First-principles data

[DFT-r2SCAN] LaHS2 in P21/m: computed electronic band gap = 2.80 eV
[DFT (LDA)] Al3NP2 in P3m1, (0001) plane strained biaxially by -2%: computed electronic band gap = 0.00 eV
[ωB97X] InAl2N3 in P-3m1, at a pressure of 3 GPa: computed electronic band gap = 8.79 eV
[DD-r²SCANH] CsCdInBr2Cl4 in C2, lattice fixed to that of CsZnInBr2Cl4: computed electronic band gap = 6.45 eV